Computed values

HSE06 (partly with r2SCAN force constants) + T-matrix and Boltzmann transport predicts that substitutional palladium on the zinc site in wurtzite zinc monoxide (P6₃mc, hexagonal) (charge +1, 3 unpaired electrons, no free-carrier scattering, 1e20 defects/cm³) (remark: the same calculation in r2SCAN missed its lab check on dopants that give free carriers; leaves out scattering by the defect's spin or reorientation; the longest shear waves are probably too slow) has a mean phonon-defect scattering rate at 0.5 THz (mass perturbation only) of 0.0044 ns⁻¹ and a mean phonon-defect scattering rate at 1 THz (mass perturbation only) of 0.072 ns⁻¹.